Computed values

Q: What does r²SCAN+rVV10 give for a shorted capacitor of wurtzite Al0.67Sc0.33N (0001) between Ti-ended TiN(111) electrodes (8 cation planes thick, ordered alloy with zigzag chains of the rarer cation, rock-salt TiN strained to fit the film, abrupt single-domain model, with Al in place of all the outermost cations at its top interface, polarized toward the top interface) (remark: not checked against measurements; the electrode is strained by up to 5.6%)?
A: The P_⊥ (E = 0, mid-film structure, vs. layered hexagonal) is 111.1 μC/cm², the displacement field D in the middle of the film is 114.3 μC/cm² and the strain normal to the interface at the film's mid-thickness, taking bulk with the same in-plane lattice as zero is 0.8 %.

Task: estimate the r²SCAN+rVV10 result for the reaction As-Se + HF → As-F + H-Se of one molecule with one As-Se bond in amorphous As2Se3 (at one 2.49 Å bond picked for a low transition state, with the attacked As bonded to 3 Se, and the leaving Se to 2 As at an angle of 90° to the bond) (remark: barely checked against measurements; a learned potential made the glass; probably about 0.2 eV too low, to judge by coupled cluster on molecules).
Answer: energy of the activated complex relative to the free gas and the bare glass 0.48 eV and barrier height from the molecule's lowest-energy configuration adjacent to the bond 0.82 eV

Q: What does DD-r²SCAN give for Au on Ti's site in rutile TiO2 (space group P42/mnm) (net spin 1 μB at charge -2 and 0 μB at charge -3, in a metastable form at charge -2) (remark: depends on the cell's size; the host also self-traps holes; a lower state was found; such values missed their lab check)?
A: The E_em^vert (h⁺ capture, initial q = -3) is 1.85 eV and the vertical optical transition energy for hole ionization at q = -2 is 3.20 eV.

Task: estimate the DFT-HSE06 result for the Cu_i–Al_Hf complex in baddeleyite-type hafnium(IV) oxide (charge -1, spin 1/2, about C1 symmetry, nucleus: O with 4 Hf at 2.13 to 2.28 Å, 3.04 Å from the atom with the most spin) (remark: this charge is never the stable one).
Answer: principal component of A(¹⁷O) with the smallest absolute value -6.08 MHz, ¹⁷O principal hyperfine coupling constant (middle by magnitude) -6.22 MHz, ¹⁷O HFC principal value A_ii (greatest in magnitude) -27.2 MHz and core correction A_1c to the ¹⁷O Fermi-contact hyperfine coupling 5.14 MHz

Task: estimate the PBEsol + non-self-consistent spin-orbit coupling on rescaled r²SCAN geometries result for a freestanding 1.12-nm-thick (100)-oriented thin film of palladium monosilicide (PdSi) (space group Pnma, orthorhombic) (slab of 16 atomic layers cleaved to leave Si 0.97 Å above the underlying Pd plane on each face).
Answer: density of states at the Fermi level 0.334 states/(eV atom)

Q: What does PBEsol ΔSCF on r²SCAN+rVV10 geometries give for a Ti atom (in Cl3Ti; bonded to 3 Cl, and to 2 O of the surface) of the adsorbed product of the step O-H* + TiCl4 → O-TiCl3* + HCl on hydroxylated monoclinic ZrO2(-111), with 4.5 bridging OH per nm² (coverage 0.75 per nm²) (remark: not checked against measurements; the product may have lower forms; less sure, as electrons probably drifted into a level that the hole pulls down; less sure for a transition metal in a compound)?
A: The Ti 2p3/2 binding energy shift relative to Ti bonded to 4 Cl in gas-phase TiCl4 is -2.81 eV.

Task: estimate the DFT-PBEsol result for the band of the symmetric Co-Cl stretch of Cl bonded to three Co (mixed with the motion of the slab's own bonds; one mode per cell) at the reacting site after the step MoO2Cl2 → MoO2Cl* + Cl* on pristine Co(0001) (cell area 0.8 nm²) (remark: not checked against measurements; the product may have lower forms).
Answer: IR intensity per cell from the dynamic dipole normal to the surface 0.6 km/mol

Q: What does DFT-HSE06 give for the H_i–O_N complex in h-boron nitride (at the measured lattice, charge +1, spin 1/2, about Cs symmetry, nucleus: B with 1 H at 1.35 Å, 2 N at 1.45 Å and 1 O at 1.55 Å, 1.35 Å from the atom with the most spin) (remark: in a test radical the isotropic part was over 25% off the all-electron value)?
A: The smallest-magnitude principal value of the ¹¹B hyperfine tensor is -10.8 MHz, the principal ¹¹B hyperfine coupling constant with the second-largest absolute value is -12.2 MHz, the principal ¹¹B hyperfine coupling constant with the largest absolute value is 26.6 MHz and the core-polarization contribution to the ¹¹B isotropic hyperfine coupling constant is -10.5 MHz.

Q: What does rev-vdW-DF2 give for the elementary step Ru(C2H5)Cp(CO)2* → Ru(CH3CH)Cp(CO)2* + H* on the Ru(10-15) surface precovered with 8.9 CO species per nm² (surface cell area 1.69 nm²) (remark: this method missed its lab check on clean surfaces' barriers; any barrier to entering the layer is left out)?
A: The transition-state energy referenced to the vapor-phase reactant is -2.24 eV.

Q: What does DFT-r2SCAN give for oxygen vacancy with incorporated hydrogen near the interface between amorphous La2O3 and the amorphous SiO2 beneath it (depth in a-La2O3 = 1.8 Å, relative to interface 1) (remark: one site in one model; a metastable level in HSE06; the passivant doesn't stay bonded at the defect; a nearby site is lower; a lower state of another sort isn't counted; includes a wider rearrangement of the stack; an unsure charge correction; the same calculation in HSE06 missed its lab check)?
A: The defect level (+2/+1) above E_V of a-La2O3 is 1.27 eV.

Task: estimate the ωB97M-V//ωB97X-D3(BJ) result for the gas-phase abstraction by CH3 from Co(acetylacetonate)2, giving Co(CH3C(O)CHC(CH2)O)(acetylacetonate) + CH4 (acac: acetylacetonate) (remark: this method missed its lab check on activation energies).
Answer: activation enthalpy at 298 K (from separated reactants, quintet path) 39.9 kJ/mol

Task: estimate the DFT-HSE06 result for a germanium vacancy close to the Ge(001)/Al2O3 interface (in Ge, 3.3 Å from interface 1 (upper Ge(001) face in contact with Al2O3), site coordinated by 4 Ge) (remark: one site in one model; one charge is only metastable; not converged with the cell's size; this method missed its lab check).
Answer: vertical transition level relative to the Ge valence band maximum, q = -3 → -4 1.10 eV, structural relaxation energy after vertical charging, q = -3 to q = -4 0.11 eV, vertical transition level relative to the Ge valence band maximum, q = -4 → -3 0.86 eV, structural relaxation energy after vertical charging, q = -4 to q = -3 0.13 eV and mass-weighted distortion ΔQ (-3/-4) 2.7 amu^½ Å

Q: What does DFT-r2SCAN give for the H_i–S_P complex in cubic gallium monophosphide (charge 0, C3v symmetry, further mode above the host's phonon bands: the 2nd highest of 2, largest on a P with 4 Ga and 1 H as neighbours)?
A: The ν_harm is 412 1/cm.

Task: estimate the LAK on r²SCAN geometries result for an O atom (bonded to 2 Ga and 1 Zn; 2.81 Å from the defect) at an O vacancy holding one H (charge +1; as H on metal; the missing O was bonded to 1 Ga and 2 Zn; nearest metals Ga at 1.8 Å, Zn at 2.1 Å, Zn at 2.8 Å, Zn at 3.2 Å and Zn at 3.3 Å) in amorphous oxide with a metal composition of In:Ga:Zn = 1:1:4 (remark: such values missed their lab check; a learned potential made the glass).
Answer: ¹⁷O quadrupole coupling C_Q (eQV_zz/h) 3.99 MHz

Q: What does DFT-r2SCAN give for polar orthorhombic (Pca21) ZrO2 with Sr on 6.25% of the cation sites and compensating vacancies on 3.12% of the O sites (polar-phase (001) in-plane lattice, ε_∥ = +2%, this phase in its lowest-energy epitaxial orientation, single quasirandom Zr30Sr2O62 supercell) (remark: not checked against measurements)?
A: The minimum pseudocubic lattice parameter is 5.034 Å, the pseudocubic lattice parameter b_pc, with a_pc ≤ b_pc ≤ c_pc is 5.180 Å and the maximum pseudocubic lattice parameter is 5.416 Å.

Q: What does DFT-PBEsol give for a 6-atom Au cluster on Mo(110), with half a layer of O in threefold hollows (2×1) (lowest form found, unreacted with the surface) (remark: the same calculation in r2SCAN+rVV10 missed its lab check; a larger cell may hold a lower, longer shape)?
A: The per-atom dissociation energy of the supported cluster into isolated adatoms is 0.01 eV, the binding energy of one atom to the rest of the adsorbed cluster, relative to an isolated adatom (positive if bound) is 0.04 eV, the excess energy per atom relative to the bulk metal is 0.48 eV, the per-atom atomization energy of the supported cluster, to free atoms and the bare surface is 3.25 eV, the binding energy relative to separate adsorbed clusters of 4 and 2 atoms (positive if bound) is -0.38 eV and the binding energy relative to separate adsorbed clusters of 3 and 3 atoms (positive if bound) is -1.17 eV.

Task: estimate the ωB97M-V//ωB97X-D3(BJ) result for the gas-phase dissociation Te(NH2)(OtBu) → Te(OtBu) + NH2 (remark: not checked against measurements).
Answer: BDE at 0 K 2.39 eV

Q: What does DFT-r2SCAN give for a free-standing 0.87 nm diameter [111] nanowire of OsSi (space group Pm-3m) (24 atoms per repeat, as Os12Si12, 300 K, current along the wire) (remark: not checked against measurements; another spin state competes)?
A: The conductance in the ballistic limit is 7.30 G₀, the ballistic conductance normalised to cross-sectional area is 0.944 ×10¹⁵ S/m², the bulk-normalized ballistic conductance per area is 2.01 and the σ/σ_bulk in the constant relaxation time approximation with τ = τ_bulk is 0.758.

Task: estimate the HISS result for the V_C–Al_Si complex in 4H-carborundum (Si on h and C on k, m = 0 μB at charge -1, m = 1 μB at charge -2, q = -1 in a metastable configuration) (remark: the spin is unsure; a lower electronic state was found; such values missed their lab check).
Answer: vertical photoionization energy for electron emission from charge state -2 0.91 eV and E_em^vert (h⁺ capture, initial q = -2) 2.77 eV

Task: estimate the CCSD(T)//ωB97X-D3(BJ) result for the gas-phase dissociative electron attachment e⁻ + RuCpEt → RuCp + C2H5⁻ (remark: not checked against measurements; some of this molecule's thresholds have a large triples correction).
Answer: thermodynamic threshold (T = 0 K) 3.53 eV

Q: What does DFT-r2SCAN give for the 60 In atoms in amorphous oxide with a metal composition of In:Ga:Zn = 10:1:1 (pristine, quenched model 5) (remark: not checked against measurements; a learned potential made the glass)?
A: The SD over atoms of the In 1s chemical shift (initial state) is 0.29 eV, the initial-state min(E_B) − ⟨E_B⟩ for In 1s is -0.58 eV and the max. initial-state In 1s BE shift (vs. the mean of these In atoms) is 0.70 eV.

Q: What does r²SCAN+rVV10 give for Ruddlesden-Popper Ba4Hf3O10 (stress-free, space group I4/mmm, the ideal Ruddlesden-Popper cell's axes a ≤ b) (remark: this method missed its lab check)?
A: The proportion of the ionic dielectric response along a arising from the soft phonon is 0.33 and the relative contribution of the soft mode to the lattice dielectric constant along b is 0.33.

Q: What does DFT-r2SCAN give for a Zn atom (bonded to 4 O; 3.02 Å from the defect) at interstitial H (charge -1; as a hydroxyl; nearest metals Ga at 2.4 Å, Ga at 2.6 Å, Ga at 2.7 Å, Zn at 3.0 Å and Ga at 3.2 Å) in amorphous Ga-Zn oxide (Ga:Zn = 5:1) (remark: not checked against measurements; a learned potential made the glass; metals trap two of the electrons; without the cell's charged background, about 0.2 eV higher per unit of positive charge; with the core hole its sign may differ)?
A: The Zn 1s binding energy shift in the initial-state approximation, relative to the Zn mean in the pristine film is -0.28 eV and the initial-state ΔBE(Zn 1s) vs. the same atom without the defect is 0.22 eV.

Task: estimate the RPBE on r²SCAN geometries result for Pd interstitial in a-TaB2 (initial guess: largest voids, structure relaxed, mean across sites) (remark: the same calculation in r2SCAN missed its lab check; a learned potential made the glass; other atoms move most in some hops; the glass settled further at some sites; single hops understate the barrier to diffusion).
Answer: minimum single-hop barrier 1.88 eV and solution energy at the easiest hop's saddle against bulk Pd 2.61 eV

Q: What does ωB97X-D3(BJ) give for an intermediate of the gas-phase ligand exchange Pt(CH3)2(cod) + SiH2Cl2 → PtH(CH3)(cod) + SiHCl2CH3 (singlet, whose only reacting bonds are the old Pt-C and the new Pt-H; cod: 1,5-cyclooctadiene)?
A: The relative entropy at 298 K and 1 bar (vs. separated reactants) is -183.3 J/(mol K), the d(Pt–Si) of the additional bond between the reactants is 2.27 Å, the Pt-Si Mayer bond order (extra bond between the reactants) is 0.88 and the net Hirshfeld charge on the first reactant moiety is 0.23 e.

Task: estimate the DFT-r2SCAN result for scandium- and chlorine-doped ZrO2 in the nonpolar Pbcn o-phase (6.25% of cation sites and 3.12% of anion sites, respectively) (zero external stress, random alloy modelled by one Zr30Sc2O62Cl2 SQS) (remark: not checked against measurements).
Answer: minimum pseudocubic lattice parameter 5.023 Å, pseudocubic lattice parameter b_pc, with a_pc ≤ b_pc ≤ c_pc 5.255 Å and maximum pseudocubic lattice parameter 5.726 Å

Task: estimate the PBEsol on HSE06 geometries result for the F_O–Cl_O complex in alpha-aluminum(III) oxide (q = -1, S = 1/2, approximately C1 symmetry) (remark: this charge is never the stable one).
Answer: combined contribution of all aluminum atoms to the net spin magnetisation 0.66 electrons, combined contribution of all chlorine atoms to the net spin magnetisation 0.03 electrons, combined contribution of all fluorine atoms to the net spin magnetisation 0.05 electrons and combined contribution of all oxygen atoms to the net spin magnetisation 0.26 electrons

Task: estimate the rev-vdW-DF2 result for Pt(CH3)(CO)(a) → Pt(CO)(a) + CH3(a) on the platinum (111) surface (remark: this method missed its lab check).
Answer: energy barrier for the surface reaction from the adsorbed initial state 0.45 eV

Task: estimate the r²SCAN + transition-state theory with a kT/h prefactor result for a Si dangling bond (backed by two Si and one Ge, a centre of the Pb family) near the interface of SiO2 on Si0.5Ge0.5(001) with the in-plane lattice parameter of the Si0.5Ge0.5 fixed to that of Si (0.9 Å into the Si0.5Ge0.5 from interface 1, total charge 0, reaction: Si-Cl + H2O → Si-OH + HCl) (remark: one path at one site in one model; not checked against measurements).
Answer: log10 of the ZPE-corrected forward rate constant in s⁻¹ at 125 °C 4.8, log10 of the ZPE-corrected forward rate constant in s⁻¹ at 400 °C 8.4, log10 of the ZPE-corrected reverse rate constant in s⁻¹ at 125 °C 9.2 and log10 of the ZPE-corrected reverse rate constant in s⁻¹ at 400 °C 11.0

Q: What does r²SCAN+rVV10 give for the reaction Si-N + HCl → Si-Cl + H-N of one molecule with one Si-N bond in amorphous Si2N2O (at one 1.76 Å bond picked as typical, with the attacked Si bonded to 1 O and 3 N, and the leaving N to 3 Si at angles of 134° and 139° to the bond, in the product) (remark: a learned potential made the glass)?
A: The Si(attacked)–N(leaving) distance is 3.13 Å, the distance between the attacked Si and the Cl of the molecule is 2.08 Å, the Cl(molecule)–H(transferred) distance is 2.75 Å and the distance between the leaving N and the transferred H is 1.01 Å.

Task: estimate the r²SCAN+rVV10//rev-vdW-DF2 result for the surface reaction CH3CH(CH3)OH_ads → CH3CH(CH2)OH_ads + H_ads on Rh(111) with 9.9 × 10¹⁴ cm⁻² of preadsorbed F (surface cell area 1.01 nm²) (remark: the same calculation in rev-vdW-DF2 missed its lab check on clean surfaces' barriers; any barrier to entering the layer is left out; the slab's lower magnetic state isn't used).
Answer: transition-state energy referenced to the vapor-phase reactant -1.10 eV

Q: What does HSE06 on r²SCAN geometries give for an O atom (bonded to 1 Ga and 2 Zn; to 1 In, 1 Ga and 2 Zn without the defect; 1.82 Å from the defect) at interstitial H (charge -1; as a hydroxyl; nearest metals Zn at 2.6 Å, Zn at 2.6 Å, Zn at 2.6 Å, Ga at 2.7 Å and Zn at 2.7 Å) in amorphous oxide with a metal composition of In:Ga:Zn = 1:3:6 (remark: such values missed their lab check; a learned potential made the glass; metals trap two of the electrons, and in HSE06 such forms are almost never as stable as charge +1; includes a lasting rearrangement of the glass)?
A: The ¹⁷O quadrupole coupling C_Q (eQV_zz/h) is 4.70 MHz.